Computed values

| compound | space group | functional | mean distance d_avg of the 6 nearest atoms from the Ta site [Å] |
|---|---|---|---|
| TaHf2SSe5 | Cm | r2SCAN+D3(BJ) | 2.584 |
| Ba2Ta3O8 | C2/m | r2SCAN meta-GGA | 2.072 |